Computed values

Hf3TiS8, sheet
functional: DFT (r2SCAN)
electron affinity: 5.63 eV

tetragonal ordered Si0.5Sn0.5 [I-4], (001) plane strained biaxially by -1.6%
functional: hybrid DFT (HSE06)
calculated band gap: 0.86 eV

monoclinic HgPbMn2Te4 [C2/m], lattice parameters set to HgPbZn2Te4 values
functional: DFT-PBEsol
net magnetic moment: 1.05 μB/atom

monoclinic benzene (C6H6) [P21/c]
functional: r²SCANh
calculated smallest direct gap: 5.285 eV

tetragonal Ca2CrO3I [P4/nmm]
functional: rVV10
hole mass (harmonic mean over directions): 3.030 m_e
largest spin moment on one atom: 2.686 μB
magnetocrystalline anisotropy (positive for an easy axis): 0.001 meV/atom
magnetocrystalline anisotropy per volume (positive for an easy axis): 0.009 MJ/m³
orbital moment of the most magnetic element: -0.030 μB
shear modulus (Hill average): 32.36 GPa

monoclinic MgPbZn2Se2S2 [Cm]
functional: hybrid DFT (HSE06)
remark: without LO-TO splitting
highest zone-center phonon frequency: 318 cm-1

rhombohedral YPd4Cu2Cd [R-3m]
functional: DFT (r2SCAN)
density of states within about 0.2 eV of the Fermi level: 0.374 states/eV per atom

tetragonal CsK2AsO4 [I-42m], +0.5% uniaxial strain parallel to [110]
functional: DFT (r2SCAN)
volume: 20.2 Å³/atom

monoclinic Ni3Ag2Cu2 [C2/m]
functional: PET-OMat-S (machine-learned potential)
lowest optical phonon at the zone centre (negative if imaginary): 104.4 cm⁻¹

cubic NiRhPdGa [F-43m], (001) plane strained biaxially by -1%
functional: TM
calculated band gap: 0.00 eV

tetragonal Pt2NiSn [P4/mmm]
functional: PET-OMat-S (machine-learned potential)
bulk modulus: 182 GPa

hexagonal ReMoP2 [P6_3/mmc]
functional: hybrid DFT (HSE06)
density of states within about 0.2 eV of the Fermi level: 0.287 states/eV per atom
shear modulus (Hill average): 147.3 GPa
Young's modulus (Hill average): 373.0 GPa
elastic constant C11: 379.8 GPa
elastic constant C12: 167.3 GPa
elastic constant C13: 199.3 GPa

rhombohedral ordered Cd0.2Hg0.6Mg0.2Te [R3m], P = 6 GPa
functional: hybrid DFT (HSE06)
change in volume: -10.88 %

tetragonal Ca3GeSe4 [P4/mmm], lattice parameters set to Ca3SnSe4 values
functional: sX-LDA
calculated band gap: 1.33 eV

tetragonal ordered Sn0.5Ge1.5Pb3 [I-4m2], (001) plane strained biaxially by -3%
functional: PET-MAD-S 1.6 (machine-learned potential)
volume: 34.3 Å³/atom

cubic SrTiO3 [Pm-3m], -2.4% biaxial strain in the (111) plane
functional: rigid-ion Morse (force field)
energy relative to the unstrained cell: 17.49 meV/atom
mean in-plane stress, positive in tension: -10.09 GPa

ZrTaW2C4 [C2/m], at 1.5 GPa
functional: MACE-MPA-0 (machine-learned potential)
volume: 11.2 Å³/atom

tetragonal La2InO2 [I4/mmm]
functional: DFT-PBEsol
calculated band gap: 0.00 eV

BaGe2 [P-3m1], on the lattice of BaSi2
functional: DFT (r2SCAN)
mean distance to the nearest neighbour: 2.754 Å
mean distance from the Ge site to its 3 nearest neighbours: 2.516 Å

HfPt [Pmma]
functional: hybrid DFT (HSE06)
remark: doubtful: it includes the strain energy of another functional's geometry
formation energy: -1.15 eV/atom
measured: HfPt (phase not stated): formation enthalpy -226.7 kJ/mol (crystal structure not reported)

hexagonal TaCoIr [P6_3/mmc]
functional: DFT-PBEsol
lowest optical phonon at the zone centre (negative if imaginary): 113.6 cm⁻¹

hexagonal silicon dioxide (SiO2) [P6_322], -2.4% uniaxial strain parallel to [0001]
functional: DFT-PBEsol
hole mass (harmonic mean over directions): 1.615 m_e
energy relative to the unstrained cell: 6.423 meV/atom
uniaxial stress, positive in tension: -5.120 GPa

monoclinic aluminium niobate, -1.6% uniaxial strain parallel to [010]
functional: PBE0@PBE
calculated band gap: 6.33 eV

C8H5ClN4 [P-1], at 4.5 GPa
functional: HSE06+D3(BJ)
remark: doubtful: the cell isn't fully relaxed
calculated smallest direct gap: 3.479 eV
hole mass (harmonic mean over directions): 1.120 m_e